DFT results

Q: What does DFT (LDA) give for tetragonal stannic fluoride [I4/mmm, tetragonal]?
A: The calculated direct gap Eg,dir is 3.435 eV.